First-principles data

InAl2As2Sb (P3m1); r²SCAN; formation energy: -0.42 eV per atom
magnesium titanium oxide (Mg6TiO8) (Fm-3m, No. 225); PBEsol; formation energy: -2.88 eV per atom
barium zirconium sulfide (BaZrS3) (R-3c, No. 167); LDA (remark: doubtful: it includes the strain energy of another functional's geometry); formation energy: -1.99 eV per atom
TiNbSiC (P-3m1, No. 164); r²SCAN+rVV10; formation energy: -0.76 eV per atom